DFT results

Formula & Symmetry & System & Functional & Remark & Result \\
\hline
A15 SnV$_3$ & - & point defect Mg$_{Sn}$, site fraction 1/8 & HSE06 & - & DOS near E$_F$ (about ±0.4 eV) 0.930 states/eV per atom \\
Ca2Ag & I4/mmm & - & r²SCAN+SOC & - & DOS near E$_F$ (about ±0.4 eV) 0.794 states/eV per atom \\
K3Ta2PbO9 & P-3m1, no. 164 & Rb dopant on a K site (site 1 of 2), on 1 of 6 sublattice sites & HSE12 & - & DOS near E$_F$ (about ±0.4 eV) 0.363 states/eV per atom \\
GaIn$_5$As$_4$Sb$_2$ & Pmm2, No. 25 & point defect Sn$_{In}$ (site 1 of 5), site fraction 1/10 & N12 & doubtful: it includes the strain energy of another functional's geometry & substitutional energy 0.5 eV \\
Cu$_{10}$Au$_5$Ag & Immm, No. 71 & - & GAM & - & DOS near E$_F$ (about ±0.4 eV) 0.280 states/eV per atom; formation energy referenced to the Cmmm phases of Au$_3$Cu$_5$ and Ag$_3$Cu$_5$ -5.917 meV per atom \\
KBiSeTe & R3m & - & PET-OMAD-S (machine-learned potential) & without LO-TO splitting & highest-frequency Γ mode without LO–TO splitting 143 cm⁻¹ \\
TlGe$_3$SbTe$_5$ & Cm, No. 8 & point defect Sb$_{Te}$[0] (site 1 of 5), pure-element reservoirs, 30-atom supercell & PBEsol & - & formation energy E$_f$ 0.7 eV \\
AlNb$_6$HfC$_4$ & P-6m2, No. 187 & point defect Hf$_{Nb}$[0] (site 2 of 3), supercell size: 48 atoms & r2SCAN & - & DOS near E$_F$ (about ±0.4 eV) 0.425 states/eV per atom \\
SnAu$_2$In$_2$ & P-3m1, No. 164 & point defect Li$_{Au}$, site fraction 1/12 & HSE06 & - & DOS near E$_F$ (about ±0.4 eV) 0.329 states/eV per atom \\
SrBa$_2$TeO$_6$ & R-3, No. 148 & point defect Rb$_{Sr}$, site fraction 1/4 & r2SCAN & - & net spin magnetization integrated over the cell 1 μB; largest on-site spin moment 0.085 μB \\
hexagonal PdTe (10-10) surface & - & film 7.2 angstroms in thickness & r2SCAN & - & work function Φ 4.9 eV \\
Al$_{16}$Ir$_2$Ti$_3$Hf & I4mm, No. 107 & - & r2SCAN & - & DOS near E$_F$ (about ±0.4 eV) 0.408 states/eV per atom; formation energy referenced to the P4/mmm phases of Hf$_2$IrAl$_8$ and Ti$_2$IrAl$_8$ 2.112 meV per atom \\
W$_2$Ta$_2$S$_3$Se$_5$ & P3m1, No. 156 & point defect V$_{S}$[0] (site 2 of 3), pure-element reservoirs, 36-atom supercell & r²SCAN+rVV10 & - & formation energy E$_f$ 4.0 eV \\
GaIn$_2$P$_2$Sb & Imm2, No. 44 & point defect Ge$_{Ga}$, site fraction 1/5 & r²SCAN+rVV10 & - & substitutional energy 1.6 eV \\
CrB-type YGe (110) surface & - & film 11.8 angstroms in thickness & HSE06 & - & work function Φ 2.3 eV \\
CuScBaTe$_3$ & P2$_1$/m, No. 11 & - & mBEEF & - & CBM effective mass 0.58 m₀ \\